Simulation summary

Within r2SCAN+DMFT at 600 K with no U on the anions, paramagnetic, from the conductivity under 0.5 eV, Sr₄Ti₄O₁₁ (P4/mmm, no. 123) (double counting: following, bands: r2scan, kelvin: 600, wavelength: 633) is found to have a plasma energy of the conductivity under 0.5 eV by DMFT of 2.38 eV.
Within r2SCAN+DMFT at 600 K with no U on the anions, paramagnetic, from the conductivity under 0.5 eV, ScTiN₂ (R3̄m, no. 166) is found to have a plasma energy of the conductivity under 0.5 eV by DMFT of 5.57 eV.
CsCo₂S₂ (I4/mmm, no. 139) (double counting: fixed, bands: r2scan, kelvin: 600, wavelength: 5000) was studied in r2SCAN+DMFT at 600 K with no U on the anions and a fixed double counting, paramagnetic, from the conductivity under 0.5 eV, where its plasma energy of the conductivity under 0.5 eV by DMFT equals 2.64 eV.
Within r2SCAN+DMFT at 600 K with no U on the anions and a fixed double counting, paramagnetic, from the conductivity under 0.5 eV, Cs₃Fe₄Co₂As₆ (Immm, no. 71) (double counting: fixed, bands: r2scan, kelvin: 600, wavelength: 5000) is found to have a plasma energy of the conductivity under 0.5 eV by DMFT of 2.25 eV.
Ti₂NbO₆ (I4₁/amd, no. 141) (double counting: following, bands: r2scan, kelvin: 600, wavelength: 633) was studied in r2SCAN+DMFT at 600 K with no U on the anions, paramagnetic, from the conductivity under 0.5 eV, where its plasma energy of the conductivity under 0.5 eV by DMFT equals 2.40 eV.
LuNi7O12 (Im-3) was studied in r2SCAN+DMFT at 600 K with no U on the anions, paramagnetic, from the conductivity under 0.5 eV, where its plasma energy of the conductivity under 0.5 eV by DMFT equals 3.14 eV.
Mn3FeTe4 (P-3m1) (double counting: fixed, bands: r2scan, kelvin: 600, wavelength: 5000) was studied in r2SCAN+DMFT at 600 K with no U on the anions and a fixed double counting, paramagnetic, from the conductivity under 0.5 eV, where its plasma energy of the conductivity under 0.5 eV by DMFT equals 2.70 eV.
MnFeSi₂ (Fm3̄m, no. 225) was studied in r2SCAN+DMFT at 600 K with a fixed double counting, paramagnetic, from the conductivity under 0.5 eV, where its plasma energy of the conductivity under 0.5 eV by DMFT equals 5.01 eV.
Within r2SCAN+DMFT at 600 K with no U on the anions and a fixed double counting, paramagnetic, from the conductivity under 0.5 eV, LiFeAs (P4/nmm, no. 129) (double counting: fixed, bands: r2scan, kelvin: 600, wavelength: 5000) is found to have a plasma energy of the conductivity under 0.5 eV by DMFT of 2.50 eV.
ErMn₄Fe₂Sn₆ (Cmm2, no. 35) was studied in r2SCAN+DMFT at 600 K with a fixed double counting, paramagnetic, from the conductivity under 0.5 eV, where its plasma energy of the conductivity under 0.5 eV by DMFT equals 3.24 eV.
Within r2SCAN+DMFT at 600 K with a fixed double counting, paramagnetic, from the conductivity under 0.5 eV, Er4Co3B16 (Pmm2) (double counting: fixed, bands: r2scan, kelvin: 600, wavelength: 5000) is found to have a plasma energy of the conductivity under 0.5 eV by DMFT of 3.23 eV.
Within r2SCAN+DMFT at 600 K with no U on the anions, paramagnetic, from the conductivity under 0.5 eV, SrVO₃ (C222₁, no. 20) (double counting: following, bands: r2scan, kelvin: 600, wavelength: 5000) is found to have a plasma energy of the conductivity under 0.5 eV by DMFT of 2.58 eV.